[PBE] TiSiO₄ (space group Cmmm), (001) biaxial strain, ε = -0.5%: conduction-band effective mass = 0.84 mₑ
[PBE] Rb₂PtF₆ (space group P-3m1): cell volume per atom = 18 Å^3/atom
[PBEsol] Co₃RuSi₈ (space group Pmmm): ΔHf = -0.5 eV per atom
[PET-OMat-S (machine-learned potential)] MnPdNi₆ (space group P4/mmm): incompressibility = 176 GPa